Calculated properties

| Formula | Symmetry | Functional | Optical dielectric constant (real part, 633 nm) | Imaginary relative permittivity (2nk) at 633 nm |
|---|---|---|---|---|
| ScZrTi2N4 | P2/m | r²SCAN | -6.5 | 2.8 |